DFT results

KSi2O3N in P21 | r2SCAN | heat of formation: -2.4 eV per atom
SrFeO2F in Ima2 | r2SCAN | heat of formation: -2.7 eV per atom
BaLa2Mo2O3N4 in I4/mmm | r2SCAN+rVV10 | heat of formation: -2.0 eV per atom
WRu3Ga2 in I4/mmm | r2SCAN | heat of formation: -0.3 eV per atom